Computed values

We ran r2SCAN meta-GGA on Fe4RhPt (space group F-43m) and found that its ⟨q_Bader⟩(Fe) is 0.31 e, its ⟨q_Bader⟩(Rh) is -0.38 e and its ⟨q_Bader⟩(Pt) is -0.85 e. We ran r2SCAN meta-GGA on VMoP (space group Pnma) and found that its ⟨q_Bader⟩(V) is 0.89 e, its ⟨q_Bader⟩(Mo) is 0.53 e and its ⟨q_Bader⟩(P) is -1.42 e. When Sc2Ag (space group Pnma) is calculated with r2SCAN meta-GGA, the ⟨q_Bader⟩(Sc) is 1.36 e and the ⟨q_Bader⟩(Ag) is -2.71 e. We ran r2SCAN meta-GGA on CsRbK2V2O7 (space group C2/m) and found that its ⟨q_Bader⟩(Cs) is 0.86 e, its ⟨q_Bader⟩(Rb) is 0.87 e, its ⟨q_Bader⟩(K) is 0.89 e, its ⟨q_Bader⟩(V) is 2.22 e and its ⟨q_Bader⟩(O) is -1.13 e.